DFT results

r²SCAN+rVV10 predicts that the etch step (*Si)2SiCl2 + F(g) → (*Si)SiCl2F + *Si• (F• breaking the Si-Si back bond; once the site has reacted with 1 Cl2) on Si(100)-(2×1), with one Cl on each dimer atom (1.18 nm² cell) (remark: includes the strain of a crowded layer) has a zero-point energy contribution to the adsorption energy prior to reaction of 0.02 eV.

r²SCAN+rVV10 predicts that the etch step (*Ge)SiHCl2 + H(g) → *Ge• + SiH2Cl2(g) (H• breaking the last Si-Ge back bond, from the Si side) on Ge(111) covered by 1 ML H (one per top Ge atom) (surface unit cell of 1.25 nm²) has a zero-point energy contribution to the adsorption energy prior to reaction of 0.02 eV.

r²SCAN+rVV10 gives the reaction Sn-O-H* + InMe3 → Sn-O-InMe2* + CH4 (next cycle's ligand exchange; following O-H* + SnCl4 → O-SnCl3* + HCl and then O-SnCl3* + H2O → O-SnCl2(OH)* + HCl and then O-SnCl2(OH)* + H2O → O-SnCl(OH)2* + HCl and then O-SnCl(OH)2* + H2O → O-Sn(OH)3* + HCl; the grafted Sn is bonded to one O and one OH of the surface) on α-cristobalite SiO2(101) with 4.9 single silanols per nm² (1.63 nm² cell) (remark: the starting surface has a lower form) a zero-point vibrational energy (ZPVE) correction to the adsorption energy prior to reaction of 0.05 eV.

r²SCAN+rVV10 predicts that the reaction AlCl3(g) + H* → AlCl2* + HCl(g) (exchange with a surface group; the molecule's Cl atom bonds to the surface group's H atom, and the rest of the molecule stays on the surface) at a surface N atom on H-covered GaN(000-1) surface (0.75 ML H coverage, 1.05 nm² surface cell) has a ZPE contribution to the adsorption energy of the precursor state before reaction of 0.04 eV and a ZPE contribution to the overall reaction energy, with reactants and products both at infinite separation of -0.14 eV.